{"compound": "monoclinic ZrO2", "space_group": "P21/c", "system": "Ca on Zr's site next to F on O's site, charge 0, spin 1/2, on the O site with 3 Zr at a mean 2.09 Å, about C1 symmetry, nucleus: Zr with 7 O at 2.04 to 2.35 Å, 2.06 Å from the atom with the most spin", "method": "PBEsol on HSE06 geometries", "remark": "this charge is never the stable one; the isotropic part lacks core polarization", "anisotropic component (A∥ − A_iso)/2 of the ⁹¹Zr hyperfine tensor [MHz]": -1.34}